Computed values

crystal	system	functional	remark	result
AbA AbA-stacked MoSe2 bilayer at 0° twist	vertical pressure P_z = 8 GPa, site labels in bottom-up order, uppercase anions	optB86b-vdW	not checked against measurements; sensitive to the choice of valence shells	energy (enthalpy) relative to AbA BcB stacking 353.44 meV per unit cell; interlayer spacing between the facing atomic planes 3.242 Å
parallel bilayer of H-MoTe2 with its upper layer shifted 5/12 of the cell's long diagonal from AbA AbA stacking	under a vertical pressure of 2 GPa, sites lettered from the bottom, anions in capitals, AbA BcB is at 1/3	r²SCAN+rVV10	not checked against measurements	energy (enthalpy) relative to AbA BcB stacking 20.10 meV per unit cell; interlayer spacing between the facing atomic planes 3.369 Å; electrostatic potential step (vacuum above minus below) -53.4 mV
AbA AbA-stacked WS2 bilayer at 0° twist	vertical pressure P_z = 0.5 GPa, site labels in bottom-up order, uppercase anions	optB86b-vdW	not checked against measurements; sensitive to the choice of valence shells	energy (enthalpy) relative to AbA BcB stacking 81.48 meV per unit cell; interlayer spacing between the facing atomic planes 3.576 Å